DFT results

## ordered YSc0.5Ga0.5N2 in No. 160
HSE06 results
calculated band gap Eg: 1.55 eV

## ordered Ru2Ge0.5Si0.5 in No. 123
r²SCAN results
remark: without LO-TO splitting
highest-frequency Γ mode without LO–TO splitting: 396 cm⁻¹

## HfPtSSe3 in No. 156
rMGGAC results
calculated band gap Eg: 0.85 eV

## SrPd2SiP in No. 107
SevenNet-0 (machine-learned potential) results
E_f: -0.85 eV atom⁻¹

## HfZr2N2 in No. 71
r²SCAN results
E_f: -1.58 eV atom⁻¹

## Cs3Li3P2 in R-3m
r²SCAN results
volume: 32.2 Å^3/atom

## ordered In0.5Ga0.5SbO4 in No. 2
GGA-PBEsol results
bulk modulus: 181 GPa

## Na2SrAsF in No. 123
PET-MAD-S 1.6 (machine-learned potential) results
bulk modulus: 43 GPa

## ordered Mg0.2Hg0.8S0.2Te0.8 in No. 119, (001) in-plane biaxial strain of +0.75%
N12 results
volume: 33.0 Å^3/atom

## ordered Hg0.5Zn0.5Te in No. 122, under an applied pressure of 1.5 GPa
HISS results
calculated band gap Eg: 1.48 eV

## ZrTa2Nb3 in P4/mmm
MS1 results
E_f: 0.04 eV atom⁻¹

## ordered Cd0.25Zn0.75Se0.5S0.25Te0.25 in No. 8
GGA-PBEsol results
remark: doubtful
total (electronic + ionic) dielectric constant: 11.0